First-principles data

r2SCAN+rVV10 predicts that a ferroelectric o-phase (Pca21) Hf0.5Zr0.5O2 (001) layer between two grounded Ti-terminated TiN (111) contacts (8 cation planes thick, ordered alloy, rock-salt TiN strained to fit the film, abrupt single-domain model, polarization counted from cubic fluorite, polarized from bottom to top, with one added H atom between cation planes 5 and 6 from the bottom, one per 79 Å², neutral cell, planes counted from the interface that the polarization points away from) (remark: not checked against measurements; the film became distorted at an interface) has a band shift ΔE in cation layer 1 (defective minus pristine, Fermi levels aligned) of 0.02 eV, a band shift ΔE in cation layer 2 (defective minus pristine, Fermi levels aligned) of 0.10 eV, a band shift ΔE in cation layer 3 (defective minus pristine, Fermi levels aligned) of 0.17 eV, a band shift ΔE in cation layer 4 (defective minus pristine, Fermi levels aligned) of 0.23 eV, a band shift ΔE in cation layer 5 (defective minus pristine, Fermi levels aligned) of 0.28 eV and a band shift ΔE in cation layer 6 (defective minus pristine, Fermi levels aligned) of 0.13 eV.